Calculated properties

PBE0@PBE predicts that Ba4Nb2O9 [P63/m, #176] has a calculated maximum gap around the Fermi energy of 6.263 eV and a calculated ε(lowest unoccupied) − ε(highest occupied) of 6.263 eV.
r2SCAN gives the O_N defect (site 1 of 2) in Ga2NP [P3m1, #156] (sublattice concentration 1/8) a substitution energy E_sub of -1.58 eV.
vdW-DF-cx gives a Ni2B(101) slab [I4/mcm, #140] (4.8 Å thick film) a calculated energy band gap of 0.00 eV. Experimentally, bulk Ni2B (I4/mcm) has a band gap of 0 eV (metallic, no gap).
HSE06 predicts that Sc2InGaO6 [P-3m1, #164] has a calculated maximum gap around the Fermi energy of 3.511 eV and a calculated ε(lowest unoccupied) − ε(highest occupied) of 3.511 eV.
r2SCAN predicts that the Y_Sc^0 defect (site 1 of 3) in YSc2N3 [P2/m, #10] (relative to the pure elements, supercell of 24 atoms) has an E_f of 0.39 eV.
PBE+D3(BJ) predicts that K4I3Cl [Pm-3m, #221] has an average volume per atom of 40.7 A^3/atom.
r2SCAN predicts that an YIn2GaN4(010) slab [Cm, #8] (3.6 Å thick film) has an electron affinity (EA) of 2.50 eV.
AM05 gives B2 LiMg [Pm-3m, #221] an average volume per atom of 20.1 A^3/atom.